Simulation summary

crystal & case & theory & remark & Bader charge of the reacting Zr atom at the transition state [e] & Bader charge of the reacting O atom at the transition state [e] & Bader charge of the reacting Cl atom at the transition state [e] & Bader charge of the reacting F atom at the transition state [e] \\
\hline
clean monoclinic ZrO₂(1̄11) surface & etch step ClF3(g) → ClF2 (on 1 O) + F (on 1 Zr) (ClF3 breaking its Cl-F bond), simulation box with 1.33 nm² in-plane area & r2SCAN+rVV10 & other bonds change too; charges from the smooth valence density & 2.66 & -1.10 & 1.15 & -0.43 \\